First-principles data

At the r2SCAN meta-GGA level, Al substituting for Ni at the coincidence interface of Si-terminated NiSi2(111) with O-terminated α-quartz SiO2(0001) (areal solute density 1/0.88 nm⁻², commensurate 7:4 surface cells, θ = 19.1°, ε(SiO₂) = 2.4%, 2.4%) (remark: not checked against measurements; an idealized interface, with no sites tried inside the SiO2; the partner has distorted; the conductor would break within itself first; the bare oxygen-rich face may have a lower form) shows a surface segregation energy of a substitutional solute from bulk NiSi₂ onto the NiSi₂ fracture surface (< 0 when bound) of -3.04 eV.